First-principles data

compound & case & theory & remark & result \\
\hline
surface reaction Si₂H₆(ads) + F(ads) → SiH₃SiH₂(ads) + HF(ads) on Mo(110) bearing 7.1 preadsorbed F per nm² & surface cell area 1.12 nm² & rev-vdW-DF2 & the layer rearranges into a higher form than its reference, and a lower one may exist & length of the breaking Si-H bond in the transition state 2.12 Å; H-F bond length in the transition state (forming bond) 1.22 Å; abs(ν_imag) at the TS, rigid slab 1009 1/cm; transition-state net Bader charge of the adsorbate -0.82 e; ΔZPE‡ (forward) -0.13 eV \\
surface decomposition of SiH₂I* to SiHI* + H* on the Si termination of TiSi₂(111) in the C54 phase & - & rev-vdW-DF2 & - & length of the breaking Si-H bond in the transition state 2.32 Å; abs(ν_imag) at the TS, rigid slab 102 1/cm; transition-state net Bader charge of the adsorbate -0.74 e; ΔZPE‡ (forward) -0.05 eV \\
SiHN(C(CH₃)(NCH₃))(CH₃)* → SiN(C(CH₃)(NCH₃))(CH₃)* + H* on the Co/Si-terminated CoSi(100) surface & - & rev-vdW-DF2 & - & length of the breaking Si-H bond in the transition state 2.44 Å; abs(ν_imag) at the TS, rigid slab 265 1/cm; transition-state net Bader charge of the adsorbate 0.23 e; ΔZPE‡ (forward) -0.04 eV \\
SiH(ads) → H(ads) + Si(ads) on Ru(0001) at 11.8 nm⁻² O precoverage & surface cell area 1.02 nm² & rev-vdW-DF2 & the barrier may be too high, as the path starts above the reactants' lowest state & length of the breaking Si-H bond in the transition state 2.46 Å; abs(ν_imag) at the TS, rigid slab 497 1/cm; transition-state net Bader charge of the adsorbate 0.46 e; ΔZPE‡ (forward) -0.07 eV \\
H atom transfer from adsorbed SiHI₃ to the Si-terminated (112) surface of tetragonal MoSi₂, leaving SiI₃* & - & rev-vdW-DF2 & further bonds break past the saddle & length of the breaking Si-H bond in the transition state 1.64 Å; abs(ν_imag) at the TS, rigid slab 191 1/cm; transition-state net Bader charge of the adsorbate -0.22 e; ΔZPE‡ (forward) -0.10 eV \\
the reaction SiH2F* → SiHF* + H* on Si-terminated CoSi2(111) & - & rev-vdW-DF2 & - & length of the breaking Si-H bond in the transition state 2.13 Å; abs(ν_imag) at the TS, rigid slab 125 1/cm; transition-state net Bader charge of the adsorbate -0.34 e; ΔZPE‡ (forward) -0.05 eV \\
SiHCl(ads) → SiCl(ads) + H(ads) on TiSi(210) (Si termination, b < c < a setting) & - & rev-vdW-DF2 & - & length of the breaking Si-H bond in the transition state 2.17 Å; abs(ν_imag) at the TS, rigid slab 413 1/cm; transition-state net Bader charge of the adsorbate -0.75 e; ΔZPE‡ (forward) -0.08 eV \\
bond scission of adsorbed SiHCl₂ that gives SiCl₂* and H* on rhodium (211) & - & rev-vdW-DF2 & the saddle is mainly another motion than the bond's breaking & length of the breaking Si-H bond in the transition state 1.55 Å; abs(ν_imag) at the TS, rigid slab 278 1/cm; transition-state net Bader charge of the adsorbate 0.28 e; ΔZPE‡ (forward) -0.04 eV \\
H-loss step SiH₃* → SiH₂* + H* on the ScSi(010) slab (Sc/Si-terminated, bulk cell edges c < a < b) & - & rev-vdW-DF2 & - & length of the breaking Si-H bond in the transition state 1.97 Å; abs(ν_imag) at the TS, rigid slab 67 1/cm; transition-state net Bader charge of the adsorbate -1.13 e; ΔZPE‡ (forward) -0.10 eV \\
SiHOC(CH₃)(CHC(CH₃)(O))(a) → SiOC(CH₃)(CHC(CH₃)(O))(a) + H(a) on iridium(211) & - & rev-vdW-DF2 & - & length of the breaking Si-H bond in the transition state 1.67 Å; abs(ν_imag) at the TS, rigid slab 455 1/cm; transition-state net Bader charge of the adsorbate 0.48 e; ΔZPE‡ (forward) -0.13 eV \\
bond scission of adsorbed SiH₂Cl that gives SiHCl* and H* on tungsten (110) & - & rev-vdW-DF2 & - & length of the breaking Si-H bond in the transition state 2.18 Å; abs(ν_imag) at the TS, rigid slab 434 1/cm; transition-state net Bader charge of the adsorbate -0.64 e \\
dissociation of H from adsorbed SiH₂OC(CH₃)(CHC(CH₃)(O)), leaving SiHOC(CH₃)(CHC(CH₃)(O))* with H* also adsorbed, on the Si-terminated (111) facet of NiSi₂ & - & rev-vdW-DF2 & - & length of the breaking Si-H bond in the transition state 1.58 Å; abs(ν_imag) at the TS, rigid slab 204 1/cm; transition-state net Bader charge of the adsorbate -1.20 e; ΔZPE‡ (forward) -0.06 eV \\
the reaction Si2H6* + F* → SiH3SiH2* + HF* on Si-terminated tetragonal WSi2(112) & - & rev-vdW-DF2 & - & length of the breaking Si-H bond in the transition state 1.84 Å; H-F bond length in the transition state (forming bond) 1.26 Å; abs(ν_imag) at the TS, rigid slab 1063 1/cm; transition-state net Bader charge of the adsorbate -0.51 e; ΔZPE‡ (forward) -0.10 eV \\
the reaction SiH2* → SiH* + H* on Si-terminated Mo3Si(110) & - & rev-vdW-DF2 & - & length of the breaking Si-H bond in the transition state 2.43 Å; abs(ν_imag) at the TS, rigid slab 429 1/cm; transition-state net Bader charge of the adsorbate -0.34 e; ΔZPE‡ (forward) -0.06 eV \\